We ran rev-vdW-DF2 on trigonal ZrV₂SnSe₈ (P-3m1) (ferromagnetic) and found that its formation energy is -0.71 eV/atom. When trigonal ordered SnW₀.₅Mo₀.₅Te₄ (P3m1) is calculated with DFT-r2SCAN, the density of states within about 0.4 eV of the Fermi level is 0.362 states/eV per atom. We ran DFT-HSE06 on rhombohedral CdZn₅S₆ (R3) (under uniaxial strain of +4.5% in the [11-20] direction) and found that its theoretical band gap is 2.91 eV. We ran DFT-r2SCAN on trigonal ordered NaTaSe₁.₅S₀.₅ (P3m1) and found that its mean electron effective mass is 0.51 m_e. We ran DFT-r2SCAN on tetragonal Rb₂NiF₅ (P4/mmm) (ferromagnetic) and found that its net magnetic moment is 0.12 μB/atom. We ran DFT-r2SCAN on monoclinic scandium(III) oxide (Sc₂O₃) (C2/m) (+1.2% [001]/[010] shear strain) and found that its mean distance to the nearest neighbour is 2.037 Å, its shortest distance from Sc to its first shell of neighbours is 2.003 Å and its longest distance from Sc to its first shell of neighbours is 2.363 Å. When rhombohedral Ag₃TaSSe₃ (R3m) is calculated with DFT-PBEsol, the bulk modulus is 26 GPa. We ran DFT-PBEsol on tetragonal WCu₄ (I4/m) and found that its elastic constant C33 is 274.3 GPa, its elastic constant C44 is 70.76 GPa, its Poisson's ratio (Hill average) is 0.410, its longitudinal speed of sound in a polycrystal is 4.611 km/s, its transverse speed of sound in a polycrystal is 1.796 km/s and its elastic Debye temperature is 262.9 K.